Calculated properties

When C16H36Ag2N8O8 (space group P-1, no. 2) is calculated with r²SCAN+rVV10, the average net Bader charge per Ag atom is 0.61 e, the average net Bader charge per C atom is 0.67 e, the average net Bader charge per O atom is -1.27 e, the average net Bader charge per N atom is -1.06 e and the average net Bader charge per H atom is 0.18 e.
We ran r2SCAN on Ti5Ir4Pd (space group P4/mmm, no. 123) and found that its average net Bader charge per Ti atom is 1.49 e, its average net Bader charge per Ir atom is -1.56 e and its average net Bader charge per Pd atom is -1.19 e.